Compound; Space group; System; Functional; Remark; Energy of formation [eV]
cubic WRh7; Fm-3m, no. 225; neutral vacancy on the rhodium sublattice (next to 12 Rh), 32-atom cell, Rh-rich; r²SCAN; doubtful; 1.86
IrAg2Zn5; C2/m; neutral Ag vacancy, 32-atom cell, from the pure elements; vdW-DF-cx; doubtful: it includes the strain energy of another functional's geometry; 1.29
hexagonal Ti2WMoTe8; P-6m2, no. 187; neutral vacancy on the molybdenum sublattice, 48-atom cell, from the pure elements; MS-PBEl; doubtful: it includes the strain energy of another functional's geometry; 3.18
orthorhombic Ga8PAs7; Pmm2, no. 25; neutral vacancy on the gallium sublattice (site 5 of 5), 32-atom cell, from the pure elements; PET-OMAD-S (machine-learned potential); -; 3.49
monoclinic La2Pd6BSn; C2/m, no. 12; neutral vacancy on the palladium sublattice, 30-atom cell, from the pure elements; HSE; doubtful: it includes the strain energy of another functional's geometry; 1.83
triclinic Nb3Rh7; P-1, no. 2; neutral antisite niobium on the rhodium sublattice (site 1 of 4), 30-atom cell, Nb-rich; GGA-PBEsol; -; 0.36
tetragonal ZnTiN2; I-42d, no. 122; neutral fluorine in an interstitial position, 40-atom cell, from the pure elements; DFT-LDA; doubtful: it includes the strain energy of another functional's geometry; -0.43
tetragonal Ti2TaRh3; P4/mmm, no. 123; neutral antisite titanium on the rhodium sublattice (next to 4 Rh and 8 Ti), 24-atom cell, from the pure elements; SevenNet-0 (machine-learned potential); -; 1.04
Ba4Ag3Ga; Pmm2; neutral Ba vacancy (next to 5 Ag and 2 Ga), 32-atom cell, from the pure elements; BLYP; doubtful: it includes the strain energy of another functional's geometry; 1.71
Mg2YSnN; P4/mmm; neutral Mg-on-Sn antisite, 30-atom cell, from the pure elements; HSE; doubtful: it includes the strain energy of another functional's geometry; 2.45
HfMo2CrN4; Pm; neutral Cr-on-Hf antisite (site 2 of 2), 32-atom cell, from the pure elements; r²SCAN; -; 1.24
hexagonal Ti2ZnAl3; P63/mmc, no. 194; neutral antisite aluminum on the zinc sublattice, 36-atom cell, from the pure elements; HSE; doubtful: it includes the strain energy of another functional's geometry; -0.19
orthorhombic V12Al3Sn; Pmmm, no. 47; neutral vacancy on the aluminum sublattice (site 1 of 2), 32-atom cell, from the pure elements; r²SCAN; -; 3.68
tetragonal Y2FeZnC; P4/mmm, no. 123; neutral vacancy on the carbon sublattice, 30-atom cell, from the pure elements; r²SCAN; doubtful: the cells may be in different spin or electronic states, so their differences needn't come from the stated change; 0.36
In2GeSiO7; Cm; neutral Si-on-Ge antisite, 44-atom cell, from the pure elements; GGA-PBEsol; -; -3.45
tetragonal Ta3Mo; P4/nmm, no. 129; neutral vacancy on the molybdenum sublattice, 32-atom cell, Ta-rich; GGA-PBEsol; -; 2.70